(111) surface of silicon with one H atop every top-layer Si atom, etch step (*Si)2SiF2 + HF(g) + NH3(g) → (*Si)SiF3 + *SiH + NH3(g) (HF breaking the Si-Si back bond, with NH3 as the proton's relay; once the site has reacted with 1 HF), 1.15 nm² cell / r2SCAN+rVV10 (remark: this method missed its lab check on barriers) / activation energy from an intermediate 0.80 eV / ΔETS (relative to the separated reactants) -0.35 eV / barrier for the reverse step, starting from the adsorbed products 1.11 eV / effective activation energy Ea,eff (largest uphill climb from any state to a later one, desorption included) 0.80 eV
hydroxylated m-HfO2(001) (7.6 bridging OH nm⁻²), reaction O-H* + Hf(NMe2)4 → O-Hf(NMe2)3* + HNMe2 (first ligand exchange), 1.06 nm² cell / HSE06-D3(BJ)//r2SCAN+rVV10 (remark: r2SCAN+rVV10 missed its lab check on barriers; a barrierless path may exist; a lower path may exist; crowded by its periodic images) / activation energy from the adsorbed state 0.13 eV / energy of the transition state above the separated reactants -2.37 eV / ΔE‡_rev (adsorbed products) 0.31 eV
H-covered Si(001)-2×1, with one Sb atom just under the site, reaction H* + H* → H2(g) (recombinative desorption) at neighbouring atoms of two dimers in one row (Si-H and Si-H), 2.36 nm² cell / rev-vdW-DF2//r2SCAN+rVV10 (remark: r2SCAN+rVV10 missed its lab check on barriers; its electronic state is in doubt) / reaction barrier 1.42 eV / ΔE‡_rev (adsorbed products) 0.34 eV
Re(0001) + 1.0 Cl nm⁻² (terrace), etch step *ReCl + *Cl → ReCl2(g) (the Re is an adatom, and takes Cl from the terrace), 1.05 nm² cell / rev-vdW-DF2//r2SCAN+rVV10 (remark: not checked against measurements; a higher saddle may lie on the way) / activation energy Ea 0.83 eV / barrier for the reverse step, starting from the adsorbed products 0.64 eV
clean Ge(001)-2x1, reaction SiH4(g) → SiH3* + H* (dissociative adsorption; SiH3 goes to the Ge atom and H to the Ga atom) at the two atoms of one dimer (bare Ge and bare Ga), 2.56 nm² cell / r2SCAN+rVV10 (remark: this method missed its lab check on barriers) / activation energy from the adsorbed state 0.71 eV / energy of the transition state above the separated reactants 0.39 eV / reverse barrier 1.37 eV / energetic span δE, max(Ej − Ei) with state j after state i 0.71 eV
α-cristobalite SiO2(101) with 4.9 single silanols per nm², reaction O-H* + Si(OEt)4 → O-Si(OEt)3* + EtOH (first ligand exchange), 1.63 nm² cell / ωB97M-V//r2SCAN+rVV10 (remark: r2SCAN+rVV10 missed its lab check on barriers) / activation energy from the adsorbed state 1.35 eV / energy of the transition state above the separated reactants 0.02 eV / ΔE‡_rev (adsorbed products) 1.50 eV
2×1-reconstructed Ge(100) with both atoms of each dimer terminated by one H apiece, reaction PCl3 → PCl2* + Cl*, 1.28 nm² cell / r2SCAN+rVV10 (remark: this method missed its lab check on barriers; a lower path may exist; a structure isn't fully relaxed; other bonds change too; the saddle may be that of another motion) / activation barrier from the adsorbed state 2.10 eV / saddle-point energy relative to the isolated reactants 1.77 eV
hydrogenated a-SiCN containing 21 atom % H (Si46N32C26H28 supercell), reaction Si-N + NH3 → Si-NH2 + H-N of one molecule with one Si-N bond, at the bond with the lowest transition state found / r2SCAN on r2SCAN+rVV10 geometries (remark: barely checked against measurements; the glass is a bond-switching model; this glass's gap and easiest reactions may be those of defects; probably about 0.2 eV too low, to judge by coupled cluster on molecules; the molecule may have easier ways to react) / ΔE‡ relative to the molecule's lowest minimum beside the bond 0.28 eV
bare W(110) surface, reaction Hf(NMe2)4 → C8H23HfN4* + H* (by C-H scission; Hf(NMe2)4 = tetrakis(dimethylamido)hafnium) at a full inhibitor layer of methoxytrimethylsilane (bound by SiMe3(OMe) → SiC4H11O* + ½ H2; 2.7 per nm²), less one molecule per cell,, 1.48 nm² cell / optB88-vdW//r2SCAN+rVV10 (remark: not checked against measurements; its electronic state is in doubt) / activation barrier from the adsorbed state 0.86 eV
clean TiN (100) facet, reaction MoF6 → MoF6* (between the inhibitors) at a full inhibitor layer of butanal (bound by butanal → C4H7O* + ½ H2; 5.6 per nm²), 1.78 nm² cell / optB88-vdW//r2SCAN+rVV10 (remark: not checked against measurements; the adsorbed precursor is ionized, so this holds only at about one per cell; the top may be a constrained point on the way into the layer) / activation barrier from the adsorbed state 0.70 eV
amorphous Si3N4 with 4.3 NH2 and 4.3 NH per nm², reaction N-H* + MoCl5 → N-MoCl4* + HCl at a full inhibitor layer of dichlorodimethylsilane (bound by SiMe2Cl2 + H* → SiC2H6Cl* + HCl; 2.6 per nm²), 1.16 nm² cell / HSE06-D3(BJ)//r2SCAN+rVV10 (remark: not checked against measurements; from a constrained structure, not a true saddle; its edge-sharing tetrahedra may be unusually reactive; its electronic state is in doubt; one patch of a glass that a learned potential made; the slab has a lower form) / activation barrier from the adsorbed state 0.48 eV
Si0.5Ge0.5(001)-2×1 with Cl surface coverage, in-plane lattice constant fixed to that of Si (ε = −2.0%), reaction SiCl2(g) + Cl* → SiCl3* (insertion in a surface bond) at a surface Si atom, 2.36 nm² cell / RPBE//r2SCAN+rVV10 (remark: not checked against measurements; one random arrangement of the alloy) / activation energy from the adsorbed state 0.81 eV / energy of the transition state above the separated reactants 0.96 eV / reverse barrier 1.22 eV / energetic span δE, max(Ej − Ei) with state j after state i 0.96 eV
Cu2O(100) with 5.6 bridging OH per nm² (a model of copper's native oxide), carrying the product of O-H* + RuO4 → O-RuO3(OH)*, reaction RuO3(OH)* + H2 → RuHO3* + H2O, 1.43 nm² cell / rev-vdW-DF2//r2SCAN+rVV10 (remark: not checked against measurements; a higher saddle may lie on the way; a lower path may exist; a spin crossing wasn't calculated; its electronic state is in doubt; the precursor's own reaction is doubtful) / activation barrier from the adsorbed state 1.40 eV / saddle-point energy relative to the isolated reactants 1.32 eV
bare Cu(111) surface, reaction HexSH → C6H13S* + H* (by S-H scission; HexSH = hexanethiol), 0.88 nm² cell / RPBE//r2SCAN+rVV10 (remark: r2SCAN+rVV10 missed its lab check on barriers; crowded by its periodic images) / activation barrier from the adsorbed state 0.53 eV
hydroxylated β-Ga2O3(010), with 5.8 terminal OH and 5.8 bridging OH per nm², reaction O-H* + InEt3 → O-InEt2* + C2H6 (first ligand exchange), 1.37 nm² cell / r2SCAN+rVV10 (remark: this method missed its lab check on barriers) / activation energy from the adsorbed state 0.51 eV / energy of the transition state above the separated reactants -0.82 eV / ΔE‡_rev (adsorbed products) 1.62 eV / maximum uphill energy along the full pathway through desorption, from any state to any later one 0.51 eV
4H-SiC(0001), with one OH on each top Si atom, etch step (*C)3Si(OH) + HF(g) + H2O(g) → (*C)3SiF + H2O(g) + H2O(g) (HF replacing OH, with H2O as the proton's relay), 0.98 nm² cell / HSE06-D3(BJ)//r2SCAN+rVV10 with a ωB97M-V cluster correction (remark: r2SCAN+rVV10 missed its lab check on barriers; on the hexagonally stacked one of this polytype's two terraces) / activation energy from the adsorbed state 1.62 eV / ΔETS vs. isolated reactants 0.70 eV / ΔE‡_rev (adsorbed products → TS) 1.84 eV
Mo native oxide, modeled as a-MoO3 with 4.1 OH/nm², reaction [C4H9O3P]H* + HfCl4 → [C4H9O3P]HfCl3* + HCl at a full inhibitor layer of butylphosphonic acid (bound by BuPO3H2 + OH* → PC4H10O3* + H2O; 3.4 per nm²), 1.46 nm² cell / rev-vdW-DF2//r2SCAN+rVV10 (remark: not checked against measurements; a structure isn't fully relaxed; from a constrained structure, not a true saddle; one patch of a glass that a learned potential made) / activation barrier from the adsorbed state 0.23 eV
Cl-covered Ge(001)-2×1, reaction SiH4(g) + Cl* → H* + SiH3Cl(g) (exchange with a surface group; the two bonds swap partners) at a surface Sn atom next to Ge, 2.56 nm² cell / r2SCAN+rVV10 (remark: not checked against measurements) / activation energy from the adsorbed state 1.23 eV / energy of the transition state above the separated reactants 1.05 eV / ΔE‡_rev (adsorbed products) 1.22 eV / maximum uphill energy along the full pathway through desorption, from any state to any later one 1.23 eV
amorphous WO3 with 4.1 OH per nm² (a model of tungsten's native oxide), carrying the product of O-H* + Ru(EtCp)2 → O-Ru(EtCp)* + EtCpH, reaction Ru(EtCp)* + H2 → RuH(EtCp)* + H* (with that H on an atom that held the fragment), 1.46 nm² cell / optB88-vdW//r2SCAN+rVV10 (remark: not checked against measurements; may be too low, as electrons probably enter the slab's coarsely sampled conduction band; one patch of a glass that a learned potential made) / activation barrier from the adsorbed state 1.27 eV / saddle-point energy relative to the isolated reactants 0.93 eV / energy change of reaction from isolated reactants to adsorbed products 0.36 eV
Mo(110) + 0.9 F nm⁻² (terrace), etch step *MoF4 + *F → MoF5(g) (the Mo is an adatom, and takes F from the terrace), 1.12 nm² cell / rev-vdW-DF2//r2SCAN+rVV10 (remark: not checked against measurements) / activation energy Ea 0.97 eV / barrier for the reverse step, starting from the adsorbed products 0.03 eV
hydroxylated bixbyite In2O3(111), with 3.4 bridging OH per nm², reaction OH* + MeSO3H → O3SMe* + H2O (surface group's replacement), 1.78 nm² cell / RPBE//r2SCAN+rVV10 (remark: not checked against measurements; a barrierless path may exist; a higher saddle may lie on the way; a lower path may exist; the product isn't quite the equation's; the saddle covers only a later part of the step) / activation barrier from the start of the path 0.09 eV / energy of the transition state above the separated reactants -0.89 eV / ΔE‡_rev (adsorbed products) 0.10 eV / maximum uphill energy along the full pathway through desorption, from any state to any later one 0.43 eV
fluorinated α-Al2O3(0001), with 10.2 F per nm², ligand transfer F* + SiHCl(CH3)2 → Cl* + SiHF(CH3)2, which hands Cl to a top Al atom (originally bonded to 2 O and 2 F), 1.37 nm² cell / rev-vdW-DF2//r2SCAN+rVV10 (remark: r2SCAN+rVV10 missed its lab check on barriers; the starting site has a lower form) / activation energy from the adsorbed state 0.46 eV / ΔETS (relative to the separated reactants) -0.17 eV / barrier for the reverse step, starting from the adsorbed products 0.49 eV / effective activation energy Ea,eff (largest uphill climb from any state to a later one, desorption included) 0.50 eV
otherwise clean Al0.25Ga0.75N(10-10) surface, reaction NH3(g) + CH3* → NH2* + CH4(g) (exchange with a surface group; the molecule's H atom bonds to the surface group's C atom, and the rest of the molecule stays on the surface) at a surface Ga atom, a neighbouring N bears H, 1.29 nm² cell / r2SCAN+rVV10 (remark: not checked against measurements; a higher saddle may lie on the way; one random arrangement of the alloy; the barrier may be largely the molecule's release from another site; the saddle covers only a later part of the step) / activation energy from the adsorbed state 1.49 eV / energy of the transition state above the separated reactants -0.21 eV / ΔE‡_rev (adsorbed products) 0.54 eV
AlN(10-10), with one NH2 on each top Al and one H on each top N, reaction N-AlMe2* + H → N-AlMe* + CH4 (ligand's removal by a hydrogen atom; following N-H* + AlMe3 → N-AlMe2* + CH4; the grafted Al is bonded to one N and one NH2 of the surface), 0.93 nm² cell / RPBE//r2SCAN+rVV10 (remark: not checked against measurements) / activation energy from the adsorbed state 0.63 eV / energy of the transition state above the separated reactants 0.61 eV / ΔE‡_rev (adsorbed products) 2.22 eV